First-principles data

In$_3$Ru (100) surface (P4$_2$/mnm), t$_{film}$ = 14.0 Å by r²SCAN → average nearest-neighbor distance 2.667 Å, distance between the top and bottom atomic planes of the slab 12.39 Å, shortest interatomic distance 2.546 Å
ZrSnS3Se (Pmn21), sheet, 3 layers by HSE06+D3 → average nearest-neighbor distance 2.566 Å, height difference Δz between the highest and lowest atoms 15.50 Å, average interlayer distance d 6.213 Å
GeMo$_3$Si$_5$ (010) surface (Imm2), t$_{film}$ = 9.6 Å by r²SCAN → average nearest-neighbor distance 2.558 Å, distance between the top and bottom atomic planes of the slab 8.013 Å, shortest interatomic distance 2.503 Å
Zr6CuTe2 (P-62m), (10-10) surface, 19.7 Å film by r²SCAN → average nearest-neighbor distance 2.825 Å, distance between the top and bottom atomic planes of the slab 17.97 Å, shortest interatomic distance 2.631 Å
Al$_5$PSb$_4$ (100) surface (I$\bar{4}$), t$_{film}$ = 4.7 Å by PBEsol → average nearest-neighbor distance 2.526 Å, distance between the top and bottom atomic planes of the slab 3.624 Å, shortest interatomic distance 2.399 Å
Co$_2$NiRu (11$\bar{2}$0) surface (R3m), t$_{film}$ = 7.6 Å by PBEsol → average nearest-neighbor distance 2.370 Å, distance between the top and bottom atomic planes of the slab 6.251 Å, shortest interatomic distance 2.312 Å
Ca2LaGa6 (P6/mmm), (10-10) surface, 6.4 Å film by PBEsol → average nearest-neighbor distance 2.724 Å, distance between the top and bottom atomic planes of the slab 4.354 Å, shortest interatomic distance 2.475 Å
InSb$_6$ScSe$_8$Te$_4$, ultrathin sheet by r²SCAN → average nearest-neighbor distance 2.800 Å, height difference Δz between the highest and lowest atoms 6.908 Å, cell length a 8.178 Å, length of lattice vector b 14.27 Å, average distance d$_{avg}$ from Sc to the 6 nearest atoms 2.774 Å, average distance d$_{avg}$ from In to the 6 nearest atoms 2.839 Å